Calculated properties

r²SCAN run on CuZrP2 in P4/nmm, (100) surface, 3.6 Å film finished: work function φ = 4.46 eV
SG4 run on YSc2Al6 in P6/mmm, (10-10) surface, 6.7 Å film finished: work function φ = 4.33 eV
r²SCAN run on BiZr2O2 in I4/mmm, (1 0 1) surface, 3.5 Å thick finished: work function φ = 3.07 eV
r2SCAN+rVV10 run on BaIrNiSi2 in I-4m2, (100) surface, 6.0 Å film finished: work function φ = 3.32 eV
GGA-PBEsol run on W2Ca2N5 in C2/m, (0 0 1) surface, 17.1 Å thick finished: work function φ = 3.04 eV
GGA-PBEsol run on MoTa2Ti6 in P-3, (11-20) surface, 3.9 Å thick finished: work function φ = 4.05 eV
r²SCAN run on NiLa3 in Pnma, (1 0 0) surface, 3.5 Å thick finished: work function φ = 2.89 eV
HSE run on HfNb2Ge in Cmcm, (001) surface, 6.1 Å film finished: work function φ = 4.15 eV
r²SCAN run on CaScPt2Al in I-4m2, (100) surface, 10.4 Å film finished: work function φ = 3.45 eV
GGA-PBEsol run on SrBaGe3 in Cmcm, (0 0 1) surface, 4.2 Å thick finished: work function φ = 2.99 eV
r2SCAN+SOC run on ScHfSn in P4/nmm, (100) surface, 6.3 Å film finished: work function φ = 3.67 eV
vdW-DF-cx run on NiCu4 in I4/mmm, (101) surface, 7.4 Å film finished: work function φ = 4.42 eV